HSE06 with spin–orbit coupling predicts that holes in the valence band of h-InYO3 has a maximum power factor divided by relaxation time at 600 K of 46 ×10¹⁰ W/(m K² s) and a maximum power factor divided by relaxation time at 900 K of 51 ×10¹⁰ W/(m K² s).